Simulation summary

compound & symmetry & case & functional & result \\
\hline
RuSi & Pm$\bar{3}$m, cubic & Nb diffusion by exchange with a vacancy, on Ru's site, paired with a vacancy of Ru & DFT-r2SCAN & Bader charge on Nb at the saddle point 0.66 e; m_Nb at the TS 0 Bohr magnetons; transition-state relaxation volume 7.7 Å³; minimum Nb-Si distance at the transition state 2.52 angstrom; minimum Nb-Ru distance at the transition state 2.98 angstrom \\
single Nb atom on S-deficient freestanding monolayer 1T-TiS$_2$, one S atom removed from the top surface & - & where it lands from above & r²SCAN+rVV10 & electrons lost by Nb according to Bader charge analysis 0.81 e; atomic moment of niobium by Hirshfeld analysis 1.16 Bohr magnetons; total magnetisation 1 Bohr magnetons; nearest-neighbor Nb–S distance 2.36 angstrom; nearest-neighbor Nb–Ti distance 2.78 angstrom \\